First-principles data

## Cl on O's site in amorphous Ga2O3, mean over sites
r2SCAN meta-GGA results
remark: a learned potential made the glass; not checked against measurements
Fermi level, counted upwards from the conduction band minimum, at which the ion takes two electrons and parts into a neutral O vacancy and a distant ion (charge +1): -0.17 eV

## F_O defect in a-Ga-Zn-O (Ga/Zn = 5/1), at an O site originally bonded to Ga at 1.83 Å, Ga at 1.86 Å, Ga at 1.93 Å
DD-PBE0 results
remark: a learned potential made the glass; not checked against measurements; one site in one model
Fermi level, counted upwards from the conduction band minimum, at which the ion takes two electrons and parts into a neutral O vacancy and a distant ion (charge +1): -0.58 eV

## Cl_O in a-InGaZnO4, at an O site originally bonded to Ga at 1.82 Å, In at 2.10 Å, In at 2.11 Å
DD-PBE0 results
remark: a learned potential made the glass; not checked against measurements; one site in one model
Fermi level, counted upwards from the conduction band minimum, at which the ion takes two electrons and parts into a neutral O vacancy and a distant ion (charge +1): 0.37 eV

## one Cl atom replacing one O atom in amorphous In-Ga-Zn oxide (In:Ga:Zn atomic ratio 1:3:2), at an O site originally bonded to Ga at 1.85 Å, In at 2.06 Å, In at 2.12 Å, Zn at 2.47 Å
r2SCAN meta-GGA results
remark: a learned potential made the glass; not checked against measurements; one site in one model
Fermi level, counted upwards from the conduction band minimum, at which the ion takes two electrons and parts into a neutral O vacancy and a distant ion (charge +1): -0.10 eV

## one F atom replacing one O atom in amorphous In-Ga-Zn oxide (In:Ga:Zn atomic ratio 4:2:3), at an O site originally bonded to Ga at 1.88 Å, Zn at 2.05 Å, Zn at 2.06 Å, In at 2.41 Å
HISS results
remark: a learned potential made the glass; not checked against measurements; one site in one model
Fermi level, counted upwards from the conduction band minimum, at which the ion takes two electrons and parts into a neutral O vacancy and a distant ion (charge +1): 0.34 eV

## Cl_O defect in a-In-Zn-O (In/Zn = 1/3), at an O site originally bonded to Zn at 1.92 Å, Zn at 2.15 Å, In at 2.17 Å, In at 2.43 Å
DD-PBE0 results
remark: a learned potential made the glass; not checked against measurements; one site in one model; includes a lasting rearrangement of the glass
Fermi level, counted upwards from the conduction band minimum, at which the ion takes two electrons and parts into a neutral O vacancy and a distant ion (charge +1): 0.55 eV

## F_O in a-In2O3, at an O site originally bonded to In at 2.12 Å, In at 2.13 Å, In at 2.26 Å, In at 2.36 Å
HSE06 hybrid DFT results
remark: a learned potential made the glass; not checked against measurements; one site in one model
Fermi level, counted upwards from the conduction band minimum, at which the ion takes two electrons and parts into a neutral O vacancy and a distant ion (charge +1): 0.68 eV

## F on O's site in amorphous In-Ga-Zn oxide (In:Ga:Zn = 3:2:1), mean over sites
HSE06 (relaxed in HSE06) results
remark: a learned potential made the glass; not checked against measurements; some of the neutral vacancies are shallow in r2SCAN, and may ionise in a larger cell
Fermi level, counted upwards from the conduction band minimum, at which the ion takes two electrons and parts into a neutral O vacancy and a distant ion (charge +1): 0.66 eV

## one F atom replacing one O atom in amorphous In-Ga-Zn oxide (In:Ga:Zn atomic ratio 2:1:2), at an O site originally bonded to Zn at 1.93 Å, Zn at 1.93 Å, In at 2.16 Å, In at 2.22 Å
HISS results
remark: a learned potential made the glass; not checked against measurements; one site in one model
Fermi level, counted upwards from the conduction band minimum, at which the ion takes two electrons and parts into a neutral O vacancy and a distant ion (charge +1): 0.86 eV

## Cl_O defect in a-In-Zn-O (In/Zn = 2/1), at an O site originally bonded to Zn at 1.96 Å, Zn at 2.04 Å, In at 2.13 Å, In at 2.20 Å
HISS results
remark: a learned potential made the glass; not checked against measurements; one site in one model
Fermi level, counted upwards from the conduction band minimum, at which the ion takes two electrons and parts into a neutral O vacancy and a distant ion (charge +1): 0.65 eV